Calculated properties

- decomposition of surface-bound N₂H₄ to surface-bound NH₂NH and H on Mo(110) with 4.5 coadsorbed N(CH₃)₂ per nm², 1.12 nm² of surface per periodic cell: harmonic transition-state theory on r2SCAN+rVV10//rev-vdW-DF2 (remark: the same calculation in rev-vdW-DF2 missed its lab check on clean surfaces' barriers; the layer rearranges into a higher form than its reference, and a lower one may exist; any barrier to entering the layer is left out) log10(sr) at 300 °C, with sr the reactive sticking coefficient without blocking by the layer -0.4
- SiH3(NMe2) adsorbed on Co(0001), with a full layer of H in fcc hollows, 1.19 intact molecules per nm²: r2SCAN+rVV10 Bader net charge on the adsorbed molecule or its fragments 0.02 e, work function change upon adsorption -0.35 eV, adsorbate spin magnetic moment from Hirshfeld partitioning (absolute value) 0.01 μB
- diffusion of the interstitial H in bulk CoSi2: rev-vdW-DF2 (remark: the same calculation in r2SCAN missed its lab check) energy barrier for migration 0.23 eV
- near-interfacial H_i defect in the a-SiO₂/single-layer MoS₂ heterostructure, ML MoS₂, d = 0.4 Å from interface 1, coordinated by 1 O for q = +1 and by 1 S for q = -1: HISS (remark: one site in one model; includes a wider rearrangement of the stack; its depth differs with its charge; the same calculation in HSE06 missed its lab check) CTL (+1/-1) referenced to the VBM of single-layer MoS₂ 1.82 eV
- adsorbate-free Ta(110), surface Ta atom (bonded to 10 Ta, and to 2 C and Mg of the adsorbate; 0.3 Å above the adsorbate-free surface's top heavy atom; one of 3 alike) beside reacted MgCp2 (split into C10H8Mg (on Ta) and 2 × H (on Ta)), adsorbate coverage of 0.81 per nm²: PBEsol ΔSCF on r2SCAN+rVV10 geometries (remark: its lab check passed, but had no case like this; other products may be lower) BE(Ta 4f7/2) relative to the Fermi edge with single-line experimental calibration 22.18 eV, tantalum 4f7/2 core-electron binding energy shift (ΔCEBE) from the same level in the substrate 0.61 eV
- Hf-O bond scission in Hf(OSiH₃)₂(OH)-OSiH₃ (Hf silicate cluster model) by aqueous HF in the presence of H₃O⁺, 3 extra explicit H2O, [preassociated etchant] = 1 M, via initial coordination of the entering group to the metal: B3LYP-D4/C-PCM (remark: this method missed its lab check; the metal has fewer neighbors than in many solids, so may react far more easily than its film; the metal may hold too few waters; ωB97M-V's barriers on metals are below measured ones; forms with a further bridge, which can be much lower, were left out) Gibbs free energy at 25 °C of the upper point relative to the lower point (points taken from the ωB97M-V barrier) 43.2 kJ/mol
- diamond-cubic Ge (Fd3̄m), B_Ge–Oᵢ complex, at the measured lattice, charge -1, C1 but nearly Cs symmetry, local vibrational mode: the 3rd highest of 5, mainly a stretch of Ge-B: r2SCAN meta-GGA fraction of the mode's kinetic energy localized on the defect's B atom 0.92, kinetic energy fraction of the mode localized on a Ge neighbor at 2.15 Å from the defect B 0.05, fraction of the mode's kinetic energy localized on the defect's O atom 0.02, tilt of the defect B atom's oscillation direction away from ⟨111⟩ 2 deg
- the gas-phase dissociative ionization e⁻ + ScH(tBu)2 → ScH(tBu) + tBu⁺ + 2 e⁻: B2GP-PLYP-D3(BJ)//ωB97X-D3(BJ) (remark: not checked against measurements) 0 K thermochemical limit for the reaction 9.37 eV
- β-SiC, Pt_Si center, 3C polytype, charge -1, spin 3/2, about Td symmetry, nucleus: C with 4 Si at 1.89 Å, 5.66 Å from the atom with the most spin, mean of 12 alike: r2SCAN on HSE06 geometries N↑ − N↓ in the atom's Voronoi cell 0.001 electrons
- ordered Ga₀.₅Al₀.₅Sb (P4̄m2), Ir_Ga center, atomically ordered alloy: HSE06 hybrid DFT (remark: spin-orbit coupling matters here, and is left out; less sure for a partly filled d or f shell; a lower state may be missing) donor level (+1/0) above Ev 0.30 eV, donor level (+1/0) below Ec 0.79 eV, acceptor level (0/-1) above Ev 0.70 eV, acceptor level (0/-1) below Ec 0.39 eV
- clean RuO₂(110), ordered monolayer of the sulfonic acid C8H18O3S (R-SO3H → RSO3* + H*, R = octyl, H* on a surface anion), 3.4 molecules/nm², 2 per cell: optB88-vdW on rev-vdW-DF2 geometries (remark: this kind of calculation missed its lab check; r2SCAN+rVV10's magnetism here may be an artefact; such changes were mostly too negative; noisy by about 0.05 eV; without spin, though the layer may be magnetic) overlayer-induced change in work function ΔW -0.11 eV
- F-adsorbed Nb(110) (θ = 13.0 F/nm², initially adsorbate-free surface), reaction HF(g) → F(surface) + 1/2 H2(g), simulation cell with a 0.92 nm² cross-section parallel to the surface: r2SCAN+rVV10 (remark: this method missed its lab check) mean energy change of the reaction on going from zero to this coverage -2.33 eV